Compound  Space group  System  Functional  Remark  Result
LaMg3Bi3  No. 148  Va_Mg defect  r2SCAN+rVV10 with HSE06 band edges  -  (0/-1) acceptor level above the valence band 0.01 eV; (0/-1) acceptor level below the conduction band 1.03 eV; (-1/-2) double acceptor level above the valence band 0.05 eV; (-1/-2) double acceptor level below the conduction band 1.00 eV
Ru2B3 (0001) surface  No. 194  top layer Ru, then B and B  r2SCAN meta-GGA  -  work function φ 4.03 eV
PbAs2O6  No. 162  O_i defect  r2SCAN with HSE06 band edges  -  number of unpaired electrons (q = +1) 1; number of unpaired electrons (q = 0) 0.00; number of unpaired electrons (q = -1) 1; number of unpaired electrons (q = -2) 0.00
Cu2MgTiS4  No. 121  H_i defect  r2SCAN with HSE06 band edges  -  (+1/-1) transition level above the valence band 1.30 eV; (+1/-1) transition level below the conduction band 0.64 eV
Mn3Si  Pmmn  (010) surface, ending in half a plane of MnSi over 2 Mn  r2SCAN meta-GGA  -  work function φ 4.26 eV
Sr2Mg0.75Ca0.25WO6  No. 87  random solid solution  r2SCAN meta-GGA  The cell didn't keep the structure that is given, since the atoms of one kind of site moved 0.30 Å together, so its values are those of a distorted form  mean bond length dav(Mg–O) 2.09 Å; mean bond length dav(Ca–O) 2.23 Å
Laves phase U2Fe3Ge (10-11) surface  No. 194  top layer a half-occupied layer of Ge, then UFe  r2SCAN meta-GGA  -  work function φ 3.01 eV
CuMg2GaS4  No. 121  H_i defect, optimal growth conditions for forming the defect  r2SCAN with HSE06 band edges  -  formation energy (EF = Eg/2) 2.09 eV
Ca2PdGe3 (10-10) surface  No. 191  top layer a half-occupied layer of Ca, then 2 Ge  r2SCAN meta-GGA  -  shift of the outer Ca atoms toward the vacuum, relative to the slab midplane 0.03 Å
hexagonal potassium fluorogermanate (11-20) surface  No. 186  top layer 2 F, then K2GeF2, from the bulk band edges  HSE06 hybrid DFT  -  valence band maximum below the vacuum level 10.47 eV
ordered Hf0.5Zr0.5O2  No. 7  H_i-H_i pair, ordered alloy  HSE06 hybrid DFT  shallow levels aren't counted  highest stable charge state 2 e; most negative stable charge state -2 e
CaCr(PO4)2  C2/m  (001) surface, ending in half a plane of Ca over O, from the bulk band edges  r2SCAN meta-GGA  -  electron affinity 4.55 eV
zircon-type hafnium orthosilicate  -  P_Si-Al_Si pair  HSE06 hybrid DFT  shallow levels aren't counted  highest stable charge state 1 e
BaAgP (10-12) surface  No. 194  top layer AgP, then 2 Ba, from the bulk band edges  r2SCAN+rVV10  -  electron affinity 2.50 eV
NbCoAs  No. 62  Au in dilute solid solution  r2SCAN meta-GGA  it replaces As  E_sol at the solubility limit 1.18 eV; volume change ΔV 5.5 Å³ per solute atom
L12 ScPd3  Pm-3m  neutral Sc vacancy, Sc-rich  r2SCAN meta-GGA  -  formation energy of the unrelaxed defect 4.96 eV; total magnetic moment change ΔM 0.0 Bohr magnetons
(AlxSc1−x)2O3 (x = 0.9375)  No. 167  random solid solution  r2SCAN meta-GGA  -  mixing enthalpy 21.2 meV per atom; enthalpic interaction parameter 0.903 eV per shared site; ρ 3.98 g/cm³; excess volume relative to Vegard's law 0.1 %
Na5Nd4Si4O16F  No. 82  Va_O defect, on the 8g position, fractional coordinates 0.05, 0.18, 0.22  r2SCAN with HSE06 band edges  further charges may be stable; 4f levels left out  (+2/0) transition level above the valence band 3.66 eV; (+2/0) transition level below the conduction band 2.67 eV
melilite-type Na2LiBe2F7 (100) surface  -  top layer F, then BeF, from the bulk band edges  HSE06 hybrid DFT  -  valence band maximum below the vacuum level 10.00 eV
beryllia (BeO)  -  Cu_i diffusion, wurtzite, +1 charge state  RPA+ on HSE06's orbitals  this method missed its lab check  energy barrier for diffusion within the (0 0 1) plane 0.46 eV
ordered Mg0.5Zn0.5Se0.5S0.5  No. 156  Va_Mg defect  r2SCAN with HSE06 band edges  -  number of unpaired electrons (q = -1) 1; number of unpaired electrons (q = -2) 0.00
Ba2YbSbO6 (110) surface  No. 225  top layer 2 O, then Ba2YbSbO2  r2SCAN meta-GGA  -  m_loc of the uppermost Yb sites 0.83 Bohr magnetons
Na2HfSi2O7  No. 2  Al_Si defect, Wyckoff site 2i, x = 0.27, y = 0.85, z = 0.85  r2SCAN with HSE06 band edges  -  (0/-1) acceptor level above the valence band 1.76 eV; (0/-1) acceptor level below the conduction band 4.71 eV
Rb2Pt(CN)4  Imma  interstitial H  r2SCAN with HSE06 band edges  -  zero-phonon line for hole capture in charge state 0 2.14 eV; E_rel (h⁺ capture at q = 0) 0.68 eV; PL peak position for radiative hole capture by the 0 charge state 1.45 eV; emission bandwidth at room temperature for hole capture by a center of charge 0 0.48 eV
Y3TaO7 (110) surface  No. 63  top layer a half-occupied layer of O, then 3 O, from the bulk band edges  HSE06 hybrid DFT  -  electron affinity 2.56 eV
3R-MoTe2  R3m  Re on Mo's site, in the growth that favours it most  r2SCAN+rVV10 with HSE06 band edges  -  formation energy at the VBM for charge state +1 0.17 eV; formation energy at the VBM for charge state 0 1.05 eV; formation energy at the VBM for charge state -1 2.38 eV
monoclinic iron orthoniobate (001) surface  No. 13  top layer 2 O, then FeNb  r2SCAN+U  -  calculated surface bandgap Eg 2.35 eV
Sr4Hf3SnO12  No. 2  N_O defect, Wyckoff site 2i, x = 0.22, y = 0.28, z = 0.46  r2SCAN with HSE06 band edges  -  (+1/0) donor level above the valence band 1.48 eV; (+1/0) donor level below the conduction band 4.45 eV; (0/-1) acceptor level above the valence band 2.25 eV; (0/-1) acceptor level below the conduction band 3.68 eV
C10H8Br4CdN2 (11-2) surface  No. 14  top layer Br (out of HBr2), then Cd, HBr2 and N, from the bulk band edges  HSE06 hybrid DFT  -  electron affinity 2.96 eV
Ge2S3  No. 62  F_S defect, Wyckoff 4c, x = 0.03, y = 0.25, z = 0.4, in the chemical potential limit that most favors the defect  r2SCAN+rVV10 with HSE06 band edges  further charges may be stable  formation energy at the VBM for charge state +1 -0.21 eV; formation energy at the VBM for charge state -1 1.79 eV
Ni3Ge (101) surface  No. 139  top layer a half-occupied layer of Ni, then Ni and Ge  r2SCAN meta-GGA  -  mean in-plane tensile surface stress 1.7 N/m
VP2O7  P21  (001) surface, ending in O (out of PO2) over PO (out of PO2) and O, from the bulk band edges  r2SCAN+U  -  valence band maximum below the vacuum level 8.96 eV